Crystal, Space group, Theory, Calculated smallest direct gap [eV], Crystal density [g/cc], ΔE vs. competing phases [meV atom⁻¹]
Cs2PbF6, Fm-3m, HSEsol, 6.08, 4.97, 24
Ba3SnO4(O2), Cmmm, DFT-HSE06, 4.30, 6.26, 36